Calculations on a neutral H interstitial in Ti2VO6 (P42/mnm) (36-atom cell) with PBEsol+SOC yield a total magnetic moment per cell of 4.999 μB, a largest atomic spin magnetic moment of 1.014 μB and a largest single-atom μ_orb (magnitude) of 0.030 μB.

With MS-PBEl, we obtain for NiCu2Al (#119) (remark: doubtful: it includes the strain energy of another functional's geometry) an enthalpy of formation of -0.31 eV per atom.

With r²SCAN+D3(BJ), we obtain for a 2D slab of V2Sn3Se10 (#12) (1L) an enthalpy of formation of -0.45 eV per atom.

With DFT-r2SCAN, we obtain for the (100) surface of Pb4GeSe5 (I4) (9.5 Å film) a mean distance to the closest neighbouring atom of 2.731 Å, a vertical distance between the film's topmost and bottommost nuclei of 8.568 Å and a smallest interatomic separation of 2.435 Å.

With r²SCAN+SOC, we obtain for Sb substituting for P in Sc6P2S3O (#2) (site fraction 1/6) (remark: doubtful: the average over energy may be far from the value at the Fermi level itself, and can even change the other way) a density of states within about 0.4 eV of the Fermi energy of 0.397 states/eV per atom.

Calculations on a neutral Se antisite on the S site (site 2 of 3) in TaMoS3Se (#160) (cell size N_atoms = 24) with vdW-DF-C09 (remark: doubtful: the cells may differ in a second way, such as a distortion that only some of them made, so their differences needn't come from the stated change) yield a density of states within about 0.4 eV of the Fermi energy of 0.353 states/eV per atom.

Calculations on a (010) slab of Ce2Ru2Al (roughly 10 Å in thickness, outermost Ce sites occupied by La) with DFT-HSE06 yield a density of states within about 0.2 eV of the Fermi energy of 0.547 states/eV per atom.

With HSE06+D3(BJ), we obtain for I substituting for Te in Hf3TiSe6Te2 (#10) (site fraction 1/4) a density of states within about 0.4 eV of the Fermi energy of 0.252 states/eV per atom.

Calculations on Sb substituting for Bi in Mg2InBi (#123) (site fraction 1/8) with DFT-r2SCAN yield an energy of substitution of -0.19 eV.

With HISS, we obtain for the (100) surface of HgGeSe (Pmn21) (9.7 Å film) a calculated smallest direct gap of 1.189 eV.

With DFT-HSE06, we obtain for Cs4Ca4AsPSb2 (#107) a V/N of 40.0 A^3/atom.

Calculations on Ga substituting for Cd (next to 3 S and 1 Se) in Cd2Zn4S5Se (#6) (site fraction 1/4) with DFT-r2SCAN yield a lattice constant a of 6.925 Å, a b lattice parameter of 3.925 Å, a lattice parameter c of 9.618 Å, an average distance from the dopant site to its 4 nearest neighbors of 2.477 Å and a volume change per atom of -0.379 %.

With r²SCAN+SOC, we obtain for a (10-10)-oriented Hf6GaP2 surface (#189) (d_slab = 18.5 Å) (remark: doubtful: it includes the strain energy of another functional's geometry) a surface energy σ of 1.92 J/m^2.

With DFT-r2SCAN, we obtain for Au3AgIn3Sn (#25) a lattice constant a of 3.684 Å, a b lattice parameter of 4.391 Å, a lattice parameter c of 10.54 Å, a theoretical density of 11.32 g/cc, a mean distance to the closest neighbouring atom of 2.799 Å and an average distance d_avg from Au to the 9 nearest atoms of 2.940 Å.

Calculations on BaRhPd2Ga4 (#166) with DFT-PBEsol (remark: without LO-TO splitting) yield a highest-frequency Γ mode without LO–TO splitting of 199 1/cm.

Calculations on CoCu2 (I4/mmm) with DFT-PBEsol yield a density of states within about 0.2 eV of the Fermi energy of 0.851 states/eV per atom, an average Fermi velocity of 3.423 10⁵ m/s, a spin polarization near the Fermi level of -59.87 % and a largest atomic spin magnetic moment of 1.571 μB.